PET-OMat-S (machine-learned potential) gives La3Ni2IrZn3 (space group P-6) a bulk modulus of 76 GPa.
MACE-MPA-0 (machine-learned potential) gives rhombohedral La2CoIr3 (space group R-3m) a bulk modulus of 155 GPa.